We ran HSE on ErRu2Sn (#139) and found that its density of states within about 0.4 eV of the Fermi energy is 0.696 states/eV per atom, its spin polarisation in the vicinity of the Fermi level is -8.57 % and its maximum local spin moment is 3.034 μ_B.
When La2Pd3InSn4 (P-4m2) is calculated with WC, the density of states within about 0.4 eV of the Fermi energy is 0.409 states/eV per atom.
When ZrRuAl (P31m) is calculated with GGA-PBEsol, the density of states within about 0.4 eV of the Fermi energy is 0.684 states/eV per atom.
We ran HSE on an aluminum atom occupying a tin lattice site (site 5 of 7) in Sn7Ge6Si3 (#156) (1 in 21) and found that its density of states within about 0.4 eV of the Fermi energy is 0.067 states/eV per atom.
When LaAg2AlIn (#123) is calculated with revTPSS, the density of states within about 0.4 eV of the Fermi energy is 0.638 states/eV per atom.
When an arsenic atom occupying a germanium lattice site (site 1 of 3) in La2Pt3HfGe4 (#21) (1 in 12) is calculated with optB88-vdW, the density of states within about 0.4 eV of the Fermi energy is 0.385 states/eV per atom.
We ran GGA-PBEsol on a neutral rhodium vacancy (site 1 of 2) in LaSc5Rh4 (#123) (40-atom cell) and found that its density of states within about 0.4 eV of the Fermi energy is 0.714 states/eV per atom.
We ran SOGGA on hollandite KCr4O8 and found that its density of states within about 0.4 eV of the Fermi energy is 0.352 states/eV per atom, its spin polarisation in the vicinity of the Fermi level is 99.60 % and its maximum local spin moment is 2.255 μ_B.
When Tl substituting for Sn (site 3 of 3) in Sn3Ge4 (P-1) (1 in 12) is calculated with GGA-PBEsol, the density of states within about 0.4 eV of the Fermi energy is 0.138 states/eV per atom.
When Fe3Co2Pd4Ni3 (#25) is calculated with r2SCAN+rVV10, the density of states within about 0.4 eV of the Fermi energy is 0.590 states/eV per atom, the spin polarisation in the vicinity of the Fermi level is -53.76 % and the maximum local spin moment is 3.388 μ_B.
When Y3CuO (#63) is calculated with LDA, the density of states within about 0.4 eV of the Fermi energy is 0.780 states/eV per atom.
We ran GGA-PBEsol on Zr2MgTi5Ru4 (#139) (middle pair) and found that its density of states within about 0.4 eV of the Fermi energy is 0.720 states/eV per atom and its energy change ΔE on forming the pair from isolated defects is -0.035 eV.
When a cadmium atom occupying an indium lattice site (next to 10 In and 2 Y) in YIn7 (#225) (1 in 28) is calculated with mBEEF, the density of states within about 0.4 eV of the Fermi energy is 0.465 states/eV per atom.
We ran r2SCAN+D3(BJ)+SOC on an indium atom occupying a zinc lattice site (14-fold site) in Ir4Zn3Si (#139) (1 in 12) and found that its density of states within about 0.4 eV of the Fermi energy is 0.264 states/eV per atom.
We ran MS1 on AgCu19 (P-1) and found that its density of states within about 0.4 eV of the Fermi energy is 0.292 states/eV per atom.
When HfZr3Co4Ni4In4 (#215) is calculated with HSE, the density of states within about 0.4 eV of the Fermi energy is 0.149 states/eV per atom, the spin polarisation in the vicinity of the Fermi level is 80.02 %, the maximum local spin moment is 1.798 μ_B and the excess enthalpy over a mechanical mixture of F-43m HfCoNiIn and F-43m ZrCoNiIn is 0.054 meV per atom.